{"formula": "(110)-oriented tetragonal Zr4NbPd3 surface", "sg": "P4/mmm", "case": "film thickness 12.0 Å", "xc": "HSEsol", "work function [eV]": 4.0}
{"formula": "(110)-oriented B2 ThSe surface", "case": "film thickness 15.3 Å", "xc": "HSE06 hybrid DFT", "work function [eV]": 2.2}
{"formula": "Pd4Ni", "case": "(001) film, roughly 9 Å in thickness, a {100} face of the cubic parent, outermost palladium substituted with platinum", "xc": "r2SCAN meta-GGA", "work function [eV]": 5.8}
{"formula": "CsMo3S3", "sg": "P63/m", "case": "(10-10) surface, 8.0 Å film", "xc": "SCAN+rVV10", "work function [eV]": 2.8}
{"formula": "(100)-oriented tetragonal CaAu2Si2 surface", "sg": "I4/mmm", "case": "film thickness 12.9 Å", "xc": "r2SCAN+SOC", "work function [eV]": 4.3}
{"formula": "Zr6In2N", "sg": "Fm-3m", "case": "(111) surface, 20.6 Å film", "xc": "r2SCAN meta-GGA", "work function [eV]": 4.1}
{"formula": "HfAu2Zn", "sg": "Fm-3m", "case": "(110) surface, 6.9 Å film", "xc": "r2SCAN meta-GGA", "work function [eV]": 4.2}
{"formula": "CaMgIn", "sg": "P4/nmm", "case": "(100) surface, 17.8 Å film", "xc": "rev-vdW-DF2", "work function [eV]": 3.4}
{"formula": "(101)-oriented tetragonal CuInSn surface", "sg": "P42/mmc", "case": "film thickness 3.6 Å", "xc": "r2SCAN+SOC", "work function [eV]": 4.2}
{"formula": "(101)-oriented tetragonal Ag2Cu7 surface", "sg": "I4/mmm", "case": "film thickness 10.9 Å", "xc": "DFT-LDA", "work function [eV]": 4.8}
{"formula": "(100)-oriented tetragonal YbNi2Si2 surface", "sg": "I4/mmm", "case": "film thickness 3.9 Å", "xc": "r2SCAN meta-GGA", "work function [eV]": 4.1}
{"formula": "(100)-oriented tetragonal WPtAu surface", "sg": "P4/nmm", "case": "film thickness 9.7 Å", "xc": "DFT (PBEsol)", "work function [eV]": 4.8}
{"formula": "(10-10)-oriented rhombohedral SrAu2Cu surface", "sg": "R-3m", "case": "film thickness 3.8 Å", "xc": "r2SCAN meta-GGA", "work function [eV]": 4.5}
{"formula": "inverse Heusler Mn2CoGe", "sg": "F-43m", "case": "(110) surface, 8.0 Å film", "xc": "DFT (PBEsol)", "remark": "doubtful", "work function [eV]": 4.6}
{"formula": "(100)-oriented monoclinic Hf2Ti3Ge4 surface", "sg": "P21/c", "case": "film thickness 12.9 Å", "xc": "HSE06 hybrid DFT", "work function [eV]": 4.9}
{"formula": "CrPt5", "case": "(010) film, around 12 Å in thickness", "xc": "PBEsol+SOC", "work function [eV]": 5.4}